{"compound": "α-cristobalite SiO2(101) slab with 4.9 single Si–OH groups per square nanometer of surface", "system": "reaction O-BCl2* + H2O2 → O-BCl(OOH)* + HCl (co-reactant's ligand exchange; following O-H* + BCl3 → O-BCl2* + HCl; the grafted B is bonded to one O of the surface), 1.63 nm² supercell", "method": "HSE06-D3(BJ)//r²SCAN+rVV10 with a CCSD(T) cluster correction", "remark": "not checked against measurements", "E_ads before reaction (negative = bound) [eV]": -0.77, "ΔE from infinitely separated reactants to infinitely separated products [eV]": -0.44, "pre-desorption reaction energy E_rxn (vs. separated reactants) [eV]": -0.87, "energy required to desorb the gaseous product [eV]": 0.43}